Computed values

Calculations on BNbO4 [I-4] (with the lattice vectors of BVO4) with PBEsol yield a calculated band gap of 4.3 eV.
Calculations on CaSe3 [Pc] with r2SCANh+SOC yield a calculated band gap of 1.2 eV.